First-principles data

crystal  symmetry  system  functional  remark  result  experiment
Ti2Sn  P63/mmc  -  r²SCAN  -  lattice constant a 4.734 Å; lattice constant c 5.623 Å; density 6.526 g/cm³; mean distance to the nearest neighbour 2.759 Å; mean distance from Ti to its 11 nearest neighbours 2.979 Å  a = 4.65 Å (hP6)
Ta₃W₂Mo₂  P-1, no. 2  -  EAM (force field)  -  bulk modulus 244 GPa  -
TaFeB₄  P6/mmm, no. 191  -  r²SCAN  doubtful: the cells may be in different spin or electronic states, so their differences needn't come from the stated change  density of states within about 0.2 eV of the Fermi level 0.319 states/eV per atom  -
In₄NP₃  P3m1, no. 156  neutral vacant phosphorus site (site 1 of 3), 32-atom cell, μ_i = μ_i(pure element)  PET-OMAD-S+D3(BJ) (machine-learned potential)  -  formation energy 1.9 eV  -
ZrMoSi  Pnma  W substituting for Mo, 25% W  GGA-PBEsol  -  density of states within about 0.4 eV of the Fermi level 0.458 states/eV per atom  -
GaAl₅P₅As  P3m1, no. 156  substitutional germanium on the aluminum site (site 4 of 5), 1 of 20 replaced  BEEF-vdW  doubtful: the moment doesn't fit the electron count, so bands are partly filled on this k-mesh  net spin moment of the cell 0.778 μB; largest spin moment on one atom 0.105 μB  -
MgLa₂TiO₆  C2/m, no. 12  -  HSE  -  theoretical widest gap near the Fermi level 4.977 eV; theoretical gap between filled and empty levels 4.977 eV  -
YAgS₂  P2/m, no. 10  -  SevenNet-0 (machine-learned potential)  -  volume 24 Å³/atom  -
Ti₆Al₂C  Fm-3m, no. 225  (111) surface plane, film thickness 4.7 Å  GGA-PBEsol  -  density of states within about 0.2 eV of the Fermi level 1.233 states/eV per atom; spin polarisation near the Fermi level 1.89 %; largest spin moment on one atom 0.466 μB  -
Lu₂MoO₆  I-42m, no. 121  (101) surface plane, film thickness 15.4 Å  r²SCAN  -  surface energy 0.9 J/m2  -
body-centered cubic gold  -  -  r2SCAN+rVV10  -  density of states within about 0.4 eV of the Fermi level 0.263 states/eV per atom  -
Zr₄AlC₂Sb  P-6m2, no. 187  (11-20) surface plane, film thickness 5.0 Å  DFT-LDA  -  work function 4.0 eV  -
Ga₆AlAsSb₆  Imm2, no. 44  -  r²SCAN  -  lattice constant a 4.295 Å; lattice constant b 30.04 Å; lattice constant c 6.061 Å  -
Ti₆C₃N₂  C2/m, no. 12  -  r²SCAN  -  density of states within about 0.4 eV of the Fermi level 0.342 states/eV per atom  -
Co₂AlSi  P2₁, no. 4  -  PET-OMat-S (machine-learned potential)  -  energy of mixing from CoSi and CoAl in the P213 structure -40.66 meV/atom  -
SrMg₂PtIn  I4mm, no. 107  (100) surface plane, film thickness 8.7 Å  r²SCAN  -  density of states within about 0.2 eV of the Fermi level 0.573 states/eV per atom  -
SrCaCd₂P₃  Cm, no. 8  -  HSE  -  formation energy -0.8 eV/atom  -
Nb₂AgAuIn₂  Amm2, no. 38  -  GGA-PBEsol  -  density of states within about 0.4 eV of the Fermi level 0.906 states/eV per atom; energy of mixing from NbAuIn and NbAgIn in the P63/mmc structure -0.030 meV/atom  -
Zr₃Zn₄Se  I4/mcm, no. 140  substitutional magnesium on the zinc site, 1 of 16 replaced  r²SCAN  -  lattice constant a 7.404 Å; lattice constant c 10.34 Å; mean distance from the doped site to its 3 nearest neighbours 2.578 Å; change in volume per atom 0.951 %  -
Rb₃PoH  R-3m, no. 166  neutral vacant hydrogen site, 35-atom cell, μ_i = μ_i(pure element)  r²SCAN  -  formation energy 1.1 eV  -
Th₂N₂S  P-3m1, no. 164  (11-20) surface plane, film thickness 12.0 Å  HSE  -  theoretical smallest direct gap 2.356 eV  -
RbKAuSb  Ama2, no. 40  neutral hydrogen interstitial, cell size N_atoms = 32  r²SCAN  -  net spin moment of the cell 1 μB; largest spin moment on one atom 0.157 μB  -
rutile germanium oxide  -  substitutional lithium on the germanium site, 1 of 8 replaced  GAM  -  substitution energy 5.2 eV  -
Ba₂Pd₄SnSb₃  C222, no. 21  -  GGA-PBEsol  -  density of states within about 0.4 eV of the Fermi level 0.518 states/eV per atom  -
Sr₂Zr₂Sb₂OF₂  I4/mmm, no. 139  (100) surface plane, film thickness 6.5 Å  BLYP  doubtful: it includes the strain energy of another functional's geometry  surface energy 0.9 J/m2  -
Ga8N7P  Cm  neutral N vacancy (site 4 of 5), 32-atom cell, from the pure elements  PET-OMAD-S (machine-learned potential)  -  formation energy 2.3 eV  -
LaSnO  P4/nmm  (100) surface, 4.0 Å film  DFT-LDA  doubtful  work function 3.5 eV  -
potassium tetrabromoplatinate  P4/mmm, no. 123  substitutional tellurium on the bromine site, 1 of 16 replaced  r²SCAN  doubtful: the result may have an error that comes from the set-up or the analysis  largest spin moment on one atom 0.335 μB  -
In₇GeN₆As₂  Pmm2, no. 25  two widely spaced dopants  TM  -  density of states within about 0.4 eV of the Fermi level 0.123 states/eV per atom  -
La₃YZn₃Ga  R3m, no. 160  -  PET-OMat-S (machine-learned potential)  -  transverse speed of sound in a polycrystal 1.931 km/s; elastic Debye temperature 217.2 K  -
Nb2MoAl3N6  P3m1  -  r²SCAN  -  lattice constant a 3.097 Å; lattice constant c 16.80 Å  -
uranyl metaborate  C2/c, no. 15  2D sheet, 1 layer thick  MACE-MPA-0+D3(BJ) (machine-learned potential)  -  formation energy -2.8 eV/atom  -